Within PBEsol, NiCu₃ (110) (#47) (4.1 Å slab) is found to have an E_vac − EF of 5.05 eV.
The (110) surface of L10 NiPd (P4/mmm) (3.8 Å film) was studied in PBEsol, where its E_vac − EF equals 5.14 eV.